Calculated properties

Compound & Space group & System & Functional & Work function [eV] \\
\hline
orthorhombic nickel trialuminide (NiAl$_3$) & Pnma & (201) slab, no spin & DFT-r2SCAN & 4.44 \\